PBEsol run on α-cristobalite SiO2(101) with 4.9 single silanols per nm², band of the Si-O stretch of OH bonded to Si (mixed with the bend of OH bonded to Si; motion of the slab's own bonds; the lower in wavenumber of 2 such; 2 modes per cell) at the reacting site after the step O-H* + HfCp2Me2 → O-Hf(C5H5)2Me* + CH4, 1.6 nm² cell (remark: the product may have lower forms) finished: mean length of the stretching bonds = 1.632 Å
rev-vdW-DF2 run on hydroxyl-covered (0001) face of alpha-Al2O3 with 15.3 bridged OH groups/nm², band of the Al-O stretch of OH bonded to two Al (one mode per cell) at the reacting site after the step O-H* + O-SiMe2(NMe2)* → (O)2SiMe2* + HNMe2 (earlier: SiMe2(NMe2)2 binds at O-H and loses NMe2 as HNMe2), 1.4 nm² cell (remark: the product may have lower forms) finished: mean length of the stretching bonds = 1.825 Å
r²SCAN+rVV10 run on β-Si3N4(10-10) surface terminated with 4.5 NH2 and 4.5 NH per nm², band of the antisymmetric Hf-N stretch of N bonded to two C and Hf (mixed with the rock of CH3 bonded to N; one mode per cell) at the reacting site after the step N-H* + Hf(NMe2)4 → N-Hf(NMe2)3* + HNMe2, 1.3 nm² cell (remark: the product may have lower forms) finished: mean length of the stretching bonds = 2.078 Å, Cartesian force constant between the bond's two atoms (along the bond) = 13.8 eV/Å²
PBEsol run on uncovered (110) face of molybdenum, band of the B-Cl stretch of Cl bonded to B and Mo (mixed with the symmetric Mo-B stretch of B bonded to two Cl and three Mo; one mode per cell) at the reacting site after the step BCl3 → BCl2* + Cl*, 1.1 nm² cell (remark: the product may have lower forms) finished: mean length of the stretching bonds = 1.846 Å
rev-vdW-DF2 run on uncovered (100) face of copper, band of the antisymmetric N-C stretch of CH3 bonded to N (mixed with the rock of CH3 bonded to N; one mode per cell) at the reacting site after the step SiMe3(NMe2) → SiMe3* + NMe2*, 1.0 nm² cell (remark: the product may have lower forms) finished: mean length of the stretching bonds = 1.468 Å
rev-vdW-DF2 run on bare Ru(0001), band of the antisymmetric N-C stretch of CH3 bonded to N (mixed with the rock of CH3 bonded to N; one mode per cell) at the reacting site before the step NMe2* → MeN=CH2* + H* (earlier: NMe2 is adsorbed alone), 1.0 nm² cell finished: mean length of the stretching bonds = 1.469 Å
rev-vdW-DF2 run on clean 2×1-reconstructed Si(001) surface, band of the Si-Ge stretch of GeH2 bonded to C and Si (mixed with the motion of the slab's own bonds; rock of GeH2 bonded to C and Si; one mode per cell) at the reacting site after the step GeH3CH3(g) → GeH2CH3* + H* (at the two atoms of one dimer (bare Si and bare Si)), 2.4 nm² cell (remark: the product may have lower forms) finished: mean length of the stretching bonds = 2.396 Å
rev-vdW-DF2 run on HfO2(001) (monoclinic, hydroxylated, 7.6 bridging OH/nm²), band of the antisymmetric Mo-O stretch of O bonded to two Hf and Mo (mixed with the skeletal bend at Hf bonded to seven O; skeletal bend at Mo bonded to five O; the higher in wavenumber of 2 such; one mode per cell) at the reacting site after the step O-H* + O-MoO2Cl* → (O)2MoO2* + HCl (earlier: MoO2Cl2 binds at O-H and loses Cl as HCl), 1.1 nm² cell (remark: the product may have lower forms) finished: mean length of the stretching bonds = 1.948 Å